Computed values

ZrTiMn4, (10-10)-cut slab, ~12 Å thick / HSEsol / electronic density of states near the Fermi level (within about 0.2 eV): 0.603 states/eV per atom